Simulation summary

| formula | system | functional | remark | Hill bulk modulus [GPa] | Hill shear modulus [GPa] |
|---|---|---|---|---|---|
| Lu/Ta co-substituted Pca2₁ Hf0.5Zr0.5O2 (Lu on 12.5% of cation sites, Ta on 12.5% of cation sites) | stress-free, one quasi-random Hf12Zr12Lu4Ta4O64 cell | LDA | not checked against measurements | 223 | 111 |
| gadolinium- and titanium-doped Pca2_1 HfO2 with the two dopants on 12.5% and 6.25% of the cation sites respectively and 3.12% of the O sites vacant for charge compensation | stress-free, one quasi-random Hf26Gd4Ti2O62 cell | LDA | not checked against measurements; the polar phase is strongly distorted | 223 | 95 |
| P21/c Hf0.5Zr0.5O2 with 3.12% of the cations replaced by Ge | stress-free, one quasi-random Zr16Hf15GeO64 cell | r2SCAN+rVV10 | not checked against measurements | 187 | 93 |
| Gd/Ta co-substituted Pca2₁ Hf0.5Zr0.5O2 (Gd on 3.12% of cation sites, Ta on 3.12% of cation sites) | stress-free, one quasi-random Hf15Zr15GdTaO64 cell | GGA-PBEsol | not checked against measurements | 210 | 106 |
| monoclinic (P21/c) Hf0.5Zr0.5O2 with Eu on 6.25% of the cation sites and compensating vacancies on 1.56% of the O sites | stress-free, one quasi-random Hf15Zr15Eu2O63 cell | r2SCAN+rVV10 | not checked against measurements | 174 | 92 |
| polar Pca2₁ phase of Hf0.5Zr0.5O2 with 18.8 cat.% Al and compensating vacancies on 4.69% of O sites | stress-free, one quasi-random Hf13Zr13Al6O61 cell | r²SCAN | not checked against measurements | 164 | 87 |
| HfO2 in the polar orthorhombic Pca2_1 structure with Al replacing 6.25% of the cations and O vacancies on 1.56% (compensating) and 1.56% (uncompensated) of the O sites | stress-free, one quasi-random Hf30Al2O62 cell | LDA | not checked against measurements | 227 | 105 |
| tetragonal (P42/nmc) ZrO2 with Y on 12.5% of the cation sites and F on 6.25% of the anion sites | stress-free, one quasi-random Zr28Y4O60F4 cell | r2SCAN+rVV10 | not checked against measurements; the tetragonal cell is distorted, and is tetragonal only on average | 175 | 65 |
| orthorhombic HfO2 (Pca21, No. 29) with 6.25% of its cations replaced by Al, one (001) cation plane being filled before the adjacent one is started, and 1.56% of its O sites left vacant to balance the charge | stress-free, Hf30Al2O63 cell | LDA | not checked against measurements | 222 | 110 |
| monoclinic (P21/c) HfO2 with Al on 12.5% of the cation sites and compensating vacancies on 3.12% of the O sites, with the dopants clustered on neighbouring sites | stress-free, Hf28Al4O62 cell | r2SCAN+rVV10 | not checked against measurements | 197 | 92 |
| La/W co-substituted Pca2₁ HfO2 (La on 12.5% of cation sites, W on 6.25% of cation sites) | stress-free, one quasi-random Hf26La4W2O64 cell | HSE | not checked against measurements | 149 | 79 |
| Ge/Ti co-substituted Pca2₁ Hf0.5Zr0.5O2 (Ge on 6.25% of cation sites, Ti on 6.25% of cation sites) | stress-free, one quasi-random Hf14Zr14Ge2Ti2O64 cell | r2SCAN+rVV10 | not checked against measurements; uncertain, as one strain is very soft | 176 | 93 |
| polar orthorhombic (Pca21) Hf0.5Zr0.5O2 with Ge on 3.12% of the cation sites and uncompensated vacancies on 3.12% of the O sites | stress-free, one quasi-random Zr16Hf15GeO62 cell | r2SCAN+rVV10 | not checked against measurements | 201 | 104 |
| aluminum- and scandium-doped Pca2_1 Hf0.5Zr0.5O2 with the two dopants on 6.25% and 6.25% of the cation sites respectively and 3.12% of the O sites vacant for charge compensation | stress-free, one quasi-random Hf14Zr14Al2Sc2O62 cell | r2SCAN+rVV10 | not checked against measurements; a more distorted form of the stress-free polar phase is lower; uncertain, as one strain is very soft | 192 | 84 |
| Sr/W co-substituted Pca2₁ ZrO2 (Sr on 3.12% of cation sites, W on 3.12% of cation sites) | stress-free, one quasi-random Zr30SrWO64 cell | r²SCAN | not checked against measurements | 178 | 97 |
| Ta-doped polar orthorhombic (Pca2_1) HfO2 with Ta on 12.5% of the cation sites and compensating vacancies on 3.12% of the cation sites | stress-free, one quasi-random Hf27Ta4O64 cell | HSE | not checked against measurements | 196 | 110 |
| tetragonal (P42/nmc) Hf0.5Zr0.5O2 with W on 6.25% of the cation sites and compensating vacancies on 3.12% of the cation sites | stress-free, one quasi-random Zr15Hf14W2O64 cell | r2SCAN+rVV10 | not checked against measurements; the tetragonal cell is distorted, and is tetragonal only on average | 175 | 53 |
| yttrium- and gadolinium-doped Pca2_1 Hf0.5Zr0.5O2 with the two dopants on 6.25% and 6.25% of the cation sites respectively and 3.12% of the O sites vacant for charge compensation | stress-free, one quasi-random Hf14Zr14Y2Gd2O62 cell | r²SCAN | not checked against measurements | 201 | 89 |
| cation–anion codoped Pca2₁ Hf0.5Zr0.5O2 (Ta on 3.12% of cation sites, N on 1.56% of anion sites) | stress-free, one quasi-random Zr16Hf15TaO63N cell | GGA-PBEsol | not checked against measurements | 215 | 109 |
| polar orthorhombic (Pca21) HfO2 with uncompensated vacancies on 1.56% of the O sites | stress-free, Hf32O63 cell | r²SCAN | not checked against measurements | 220 | 117 |
| N-substituted o-Hf0.5Zr0.5O2 (Pca2₁, polar) with N on 9.38% of anion sites and compensating vacancies on 4.69% of O sites | stress-free, one quasi-random Hf16Zr16O55N6 cell | HSE | not checked against measurements; the polar phase is strongly distorted; a more distorted form of the stress-free polar phase is lower | 219 | 97 |
| polar orthorhombic (Pca21) HfO2 with La on 6.25% of the cation sites and Nb on 6.25% of the cation sites | stress-free, one quasi-random Hf28La2Nb2O64 cell | GGA-PBEsol | not checked against measurements | 206 | 103 |
| polar orthorhombic (Pca21) ZrO2 with La on 12.5% of the cation sites, Ge on 6.25% of the cation sites and compensating vacancies on 3.12% of the O sites | stress-free, one quasi-random Zr26La4Ge2O62 cell | GGA-PBEsol | not checked against measurements; the polar phase is strongly distorted; a more distorted form of the stress-free polar phase is lower | 146 | 64 |
| tetragonal P42/nmc ZrO2 with Sn substituting 12.5% of the cations | stress-free, one quasi-random Zr28Sn4O64 cell | r2SCAN+rVV10 | not checked against measurements | 164 | 62 |
| monoclinic P21/c phase of Hf0.5Zr0.5O2 with 6.25 cat.% Ge and an uncompensated O-vacancy site fraction of 3.12% | stress-free, one quasi-random Hf15Zr15Ge2O62 cell | r2SCAN+rVV10 | not checked against measurements | 180 | 89 |
| polar orthorhombic (Pca21) ZrO2 with La on 3.12% of the cation sites and Cl on 1.56% of the anion sites | stress-free, one quasi-random Zr31LaO63Cl cell | r²SCAN | not checked against measurements | 191 | 99 |